{"compound": "orthorhombic In2CrWO8", "space_group": "Cmmm, orthorhombic", "method": "r2SCAN+U", "pressure derivative of the band gap [meV/GPa]": 3.7, "theoretical volumetric deformation potential of the energy gap [eV]": -0.71, "theoretical V(∂E_g^dir/∂V) [eV]": -0.74, "volume dependence of the magnetic moment, ∂ln m/∂ln V": 0.79, "incompressibility K [GPa]": 189}
{"compound": "tetragonal CaMg14ZnO16", "space_group": "P4/mmm, tetragonal", "method": "r2SCAN", "pressure derivative of the band gap [meV/GPa]": 43.3, "theoretical volumetric deformation potential of the energy gap [eV]": -7.03, "incompressibility K [GPa]": 162}
{"compound": "monoclinic CuCr3O8", "space_group": "C2/m, monoclinic", "method": "r2SCAN+U", "pressure derivative of the band gap [meV/GPa]": -9.2, "theoretical volumetric deformation potential of the energy gap [eV]": 0.51, "theoretical V(∂E_g^dir/∂V) [eV]": 0.55, "volume dependence of the magnetic moment, ∂ln m/∂ln V": -0.64, "incompressibility K [GPa]": 55.3}
{"compound": "trigonal C6H15BrN3NaO3", "space_group": "P31c, trigonal", "method": "r2SCAN+rVV10", "pressure derivative of the band gap [meV/GPa]": 110, "theoretical volumetric deformation potential of the energy gap [eV]": -2.53, "theoretical V(∂E_g^dir/∂V) [eV]": -2.62, "incompressibility K [GPa]": 23.1}
{"compound": "orthorhombic AgHg2PO4", "space_group": "Pbam, orthorhombic", "method": "r2SCAN", "pressure derivative of the band gap [meV/GPa]": 6.8, "theoretical volumetric deformation potential of the energy gap [eV]": -0.43, "theoretical V(∂E_g^dir/∂V) [eV]": -0.43, "incompressibility K [GPa]": 62.5}
{"compound": "monoclinic Cs2Li2PaTe4", "space_group": "C2/m, monoclinic", "method": "r2SCAN+rVV10", "pressure derivative of the band gap [meV/GPa]": -28.3, "theoretical volumetric deformation potential of the energy gap [eV]": 0.70, "theoretical V(∂E_g^dir/∂V) [eV]": 0.69, "volume dependence of the magnetic moment, ∂ln m/∂ln V": 0.16, "incompressibility K [GPa]": 24.7}
{"compound": "monoclinic Ca2(O2)F2", "space_group": "C2/m, monoclinic", "method": "r2SCAN", "pressure derivative of the band gap [meV/GPa]": -1.7, "theoretical volumetric deformation potential of the energy gap [eV]": 0.15, "theoretical V(∂E_g^dir/∂V) [eV]": -0.71, "incompressibility K [GPa]": 90.6}
{"compound": "hexagonal La3AuSiS7", "space_group": "P63, hexagonal", "method": "r2SCAN", "pressure derivative of the band gap [meV/GPa]": -27.8, "theoretical volumetric deformation potential of the energy gap [eV]": 1.88, "theoretical V(∂E_g^dir/∂V) [eV]": 1.88, "incompressibility K [GPa]": 67.5}
{"compound": "SrGa2(P2O7)2", "space_group": "P-1", "method": "r2SCAN", "pressure derivative of the band gap [meV/GPa]": 81.5, "theoretical volumetric deformation potential of the energy gap [eV]": -6.70, "theoretical V(∂E_g^dir/∂V) [eV]": -7.86, "incompressibility K [GPa]": 82.3}
{"compound": "monoclinic Sr2CeThP4", "space_group": "P2/m, monoclinic", "method": "r2SCAN+rVV10", "pressure derivative of the band gap [meV/GPa]": 11.2, "theoretical volumetric deformation potential of the energy gap [eV]": -0.78, "incompressibility K [GPa]": 69.8}
{"compound": "monoclinic Ba2Ag2TeSe2", "space_group": "C2/m, monoclinic", "method": "r2SCAN+rVV10", "pressure derivative of the band gap [meV/GPa]": 35.3, "theoretical volumetric deformation potential of the energy gap [eV]": -1.39, "theoretical V(∂E_g^dir/∂V) [eV]": -1.39, "incompressibility K [GPa]": 39.4}
{"compound": "monoclinic Rb2KYF6", "method": "r2SCAN", "pressure derivative of the band gap [meV/GPa]": 138, "theoretical volumetric deformation potential of the energy gap [eV]": -4.73, "theoretical V(∂E_g^dir/∂V) [eV]": -4.85, "incompressibility K [GPa]": 34.4}
{"compound": "rhombohedral La6TeO12", "space_group": "R-3, rhombohedral", "method": "r2SCAN", "pressure derivative of the band gap [meV/GPa]": 21.9, "theoretical volumetric deformation potential of the energy gap [eV]": -2.83, "theoretical V(∂E_g^dir/∂V) [eV]": -2.60, "incompressibility K [GPa]": 130}
{"compound": "NiSb2Se4", "space_group": "C2/m", "method": "r2SCAN+rVV10", "pressure derivative of the band gap [meV/GPa]": -197, "theoretical volumetric deformation potential of the energy gap [eV]": 4.76, "theoretical V(∂E_g^dir/∂V) [eV]": 4.91, "volume dependence of the magnetic moment, ∂ln m/∂ln V": 0.31, "incompressibility K [GPa]": 24.2}
{"compound": "Ti3W2O12", "space_group": "Pbcn", "method": "r2SCAN", "pressure derivative of the band gap [meV/GPa]": 40.1, "theoretical volumetric deformation potential of the energy gap [eV]": -2.30, "theoretical V(∂E_g^dir/∂V) [eV]": -3.09, "incompressibility K [GPa]": 57.5}
{"compound": "orthorhombic GaO", "space_group": "Immm, orthorhombic", "method": "r2SCAN", "pressure derivative of the band gap [meV/GPa]": 76.1, "theoretical volumetric deformation potential of the energy gap [eV]": -8.19, "theoretical V(∂E_g^dir/∂V) [eV]": -8.56, "incompressibility K [GPa]": 108}